Computed values

rev-vdW-DF2//r2SCAN+rVV10 gives atomic S adsorbed on amorphous SiO2 with 4.1 OH per nm² (coverage 0.69 per nm²) (remark: the same calculation in r2SCAN+rVV10 missed its lab check; one small patch, and a learned potential made the glass; the surface is metastable, as it has a lower form; a bond of the surface opens) an adsorption energy (negative if bound) of -1.76 eV.
HSE06 on r2SCAN geometries predicts that a Zn atom (bonded to 4 O; 3.89 Å from the defect) at an O vacancy holding two H (charge +2; as one H on metal and a hydroxyl; the missing O was bonded to 1 Ga and 3 Zn; nearest metals Ga at 1.7 Å, Zn at 2.0 Å, Zn at 2.1 Å, Zn at 2.4 Å and Ga at 3.3 Å) in amorphous In-Ga-Zn oxide (In:Ga:Zn = 1:3:6) (remark: such values missed their lab check; a learned potential made the glass; includes a lasting rearrangement of the glass; the sign means little, as η is near 1) has a quadrupole coupling C_Q of ⁶⁷Zn of -20.2 MHz.
r2SCAN on r2SCAN+rVV10 geometries gives one triplet O2 molecule in hydrogenated amorphous silicon nitride (SiN:H) with 20% H (modelled as Si44N62H26) (at one cell's lowest site, centred 2.13 Å from the nearest atom of the undisturbed glass, closest contact O to H 2.15 Å) (remark: not checked against measurements; the glass is a bond-switching model; the search can miss sites where the gas takes an electron or reacts) a solution energy (from the free gas, negative if bound) of 0.42 eV.
HSE06 predicts that the (V_{Mg}–Li_{Mg}) defect complex in periclase (MgO) (lowest-energy configuration for each charge state) (remark: the pair may not be bound; the supercell may bias an open shell's anisotropy; not checked against measurements) has a transition level above the valence band top at a hydrostatic volume change of -1.5% (-1/-2) of 1.363 eV, a transition level above the valence band top at a hydrostatic volume change of +1.5% (-1/-2) of 1.292 eV, a transition level above the valence band top at -2% biaxial strain in the (001) plane in the most favourable orientation (-1/-2) of 1.333 eV, a transition level above the valence band top at -1% strain under uniaxial stress along [110] in the most favourable orientation (-1/-2) of 1.302 eV and a transition level above the valence band top at +1% strain under uniaxial stress along [110] in the most favourable orientation (-1/-2) of 1.265 eV.
RPBE//rev-vdW-DF2 predicts that the reaction MoO2Cl2* → MoO2Cl* + Cl* on Mo(321) (remark: this method puts whole depositions too far uphill) has a reaction energy (each species adsorbed separately) of -0.74 eV.
DD-PBE0 gives chlorine incorporated in place of oxygen in an amorphous In-Ga-O network (In-to-Ga ratio of 1 to 5) (in place of an O atom that was bonded to four Ga atoms at 1.89, 1.93, 2.06 and 2.28 Å) (remark: a learned potential made the glass; not checked against measurements; one site in one model; includes a lasting rearrangement of the glass; a lower form of another sort isn't counted) a reaction energy of filling the O vacancy (negative if favourable) (from ½Cl2, charge 0 when empty and +1 when filled, Fermi level at the conduction band minimum) of -1.47 eV and a reaction energy of filling the O vacancy (negative if favourable) (from ½Cl2, charge +2 when empty and +1 when filled, Fermi level at the conduction band minimum) of -2.10 eV.
harmonic transition-state theory on rev-vdW-DF2 gives CH₃C(O)₂CHC(CH₃)O* → CH₃C(CH)O* + CH₃C(O)O* on Ir(111) (remark: this method missed its lab check on barriers) a log10 of the forward rate constant in s⁻¹ (200 °C) of 11.6, a log10 of the forward rate constant in s⁻¹ (300 °C) of 11.9, a log10 of the forward rate constant in s⁻¹ (400 °C) of 12.1 and a log10 of the backward rate constant in s⁻¹ (300 °C, per site at unit coverages) of -0.8.
HSE06 (relaxed in HSE06) gives F on O's site in amorphous In-Zn oxide (In:Zn = 1:1) (mean over sites) (remark: a learned potential made the glass; not checked against measurements) a reaction energy of filling the O vacancy (negative if favourable) (from ½F2, charge +2 when empty and +1 when filled, Fermi level at the conduction band minimum) of -4.25 eV.
PBE0-D3(BJ)//ωB97X-D3(BJ) predicts that gaseous Mo(O)H (name: hydridooxomolybdenum) (remark: the doublet is spin-contaminated, so the true gap may differ much) has an electronic energy of the doublet relative to the quartet of 0.46 eV.
ωB97M(2)//PBE0-D3(BJ) gives the gas-phase reaction MoO2(iPr-amd)2 + H2 → MoO2H(iPr-amd) + HiPr-amd (iPr-amd: N,N'-diisopropylacetamidinato) (remark: not checked against measurements) a reaction enthalpy at 298 K of 89.3 kJ/mol.
r2SCAN gives H at an interstitial site in amorphous In-Ga oxide (In:Ga = 2:1 at. ratio) (charge -1, hydroxyl O bonded to In at 2.16 and 2.21 Å, next O at 2.02 Å from H) (remark: a learned potential made the glass; this method's wavenumbers just missed their lab check) a harmonic O-H stretch wavenumber of 3612 cm-1, a O-H bond length of 0.971 Å and a Bader charge of H of 0.60 e.
PBEsol + Boltzmann transport with a constant mean free path gives Sc4Ir7Ge6 (Im-3m) (r2SCAN structure) (remark: the same calculation in r2SCAN missed its lab check) an ordinary weak-field Hall coefficient at 295 K (negative if electron-like) of 0.194 ×10⁻¹⁰ m³/C.
rev-vdW-DF2//r2SCAN+rVV10 predicts that the etch step *Ru + *Cl → RuCl(g) (the Ru is an adatom, and takes Cl from the terrace) on Ru(0001) with 1.0 Cl per nm² on its terrace (1.01 nm² cell) (remark: not checked against measurements; a structure isn't fully relaxed) has an activation barrier of 0.47 eV.
HSE06 on r2SCAN+rVV10 geometries gives SrTiO₃ crystallized in a perovskite lattice ((110) film at -1% biaxial strain, space group Imm2) (remark: not checked against measurements) a computed band gap of 3.48 eV.
HSE06 predicts that an Er_{Al} center in sapphire (Al₂O₃) (remark: the host's gap may be too narrow; 4f levels left out) has a transition level above valence band (+1/0) of 0.38 eV and a transition level below conduction band (+1/0) of 7.73 eV.
r2SCAN with HSE06 band edges predicts that a Ge_{Pb} center in tetragonal PbTiO₃ (atoms exchanged with reservoirs of the pure elements) (remark: not checked against measurements) has a formation energy with Fermi level in mid gap of 0.80 eV and a most stable charge with Fermi level in mid gap of 0.00 e.
LAK on r2SCAN geometries predicts that an O atom (bonded to 4 In; 3.51 Å from the defect) at interstitial H (charge -1; as a hydroxyl; nearest metals Ga at 2.2 Å, Zn at 2.4 Å, Ga at 2.4 Å, In at 2.9 Å and Ga at 3.0 Å) in glassy InGaZnO₄ (remark: such values missed their lab check; a learned potential made the glass; metals trap two of the electrons, and in HSE06 such forms are almost never as stable as charge +1; includes a lasting rearrangement of the glass) has a quadrupole coupling C_Q of ¹⁷O of -1.83 MHz.
CCSD(T)//ωB97X-D3(BJ) gives the gas-phase dissociative electron attachment e⁻ + In(allyl)2 → In(allyl) + allyl⁻ (remark: not checked against measurements; a structure keeps a stray imaginary mode) a thermochemical threshold energy at 0 K of -0.16 eV.
r2SCAN on r2SCAN+rVV10 geometries gives an O atom (bonded to C, and to Hf of the surface) of intact adsorbed hexafluoroacetylacetone (enol) on bare monoclinic HfO2(-111) (coverage 0.76 per nm²) (remark: at best metastable, as a reacted form is lower) a Bader charge of O (ground state) of -1.26 e, a Bader charge of O (with the core hole, counting its charge) of -0.74 e and an adsorbate's gain of Bader electrons with the core hole (which overstates the charge transfer) of 0.21.
PBEsol ΔSCF on r2SCAN geometries gives the (Hᵢ–V_{Si}) defect complex in β-Si₃N₄ (charge -3, atom: N with 2 Si at 1.62 Å, 1.9 Å from the defect) (remark: such values missed their lab check) a core-level N 1s binding-energy shift (relative to the same site in the perfect crystal) of -3.85 eV and a core-level N 1s binding-energy shift (relative to the mean over N's sites in the perfect crystal) of -3.75 eV.
r2SCAN+rVV10 on r2SCAN geometries predicts that the recoil ejection of H from the surface of H/Si(100)-(2×1) (two H per dimer, one on each atom) (outermost H atom with 1 H-Si bond to the surface, recoil along the outward surface normal, 1.18 nm² cell, 0 K) (remark: the same calculation in r2SCAN missed its lab check on differences between elements' cohesive energies) has a frozen-atom removal energy (to take neutral H far away with every atom frozen) of 3.52 eV.
PBEsol on HSE06 geometries predicts that a P_{N} center in wurtzite AlN (charge +1, spin 1/2, about C3v symmetry, nucleus: N with 4 Al at 1.85 to 1.91 Å, 3.11 Å from the atom with the most spin, mean of 3 alike) has an isotropic ¹⁴N hyperfine coupling a of 4.94 MHz, an axial ¹⁴N hyperfine coupling b (A∥ = a + 2b) of 3.62 MHz, a quadrupole coupling eQVzz/h of ¹⁴N of -0.23 MHz and a net spin on the atom (in its Voronoi cell) of 0.070 electrons.
r2SCAN+rVV10//PBE0-D3(BJ) gives the gas-phase reaction CH3CH2CH3 → CH3CHCH3 + H (remark: not checked against measurements) a reaction enthalpy at 298 K of 384.7 kJ/mol.
PBEsol + dilute-defect thermodynamics with r2SCAN vibrations gives a La_{Al} center in Al₂La (Fd3̄m, no. 227) (remark: not checked against measurements) a log10 of the equilibrium concentration per lattice site at 400 °C (stoichiometric crystal) of -12.9, a log10 of the equilibrium concentration per lattice site at 400 °C (0.2 at.% excess Al) of -21.4 and a log10 of the equilibrium concentration per lattice site at 400 °C (0.2 at.% excess La) of -2.7.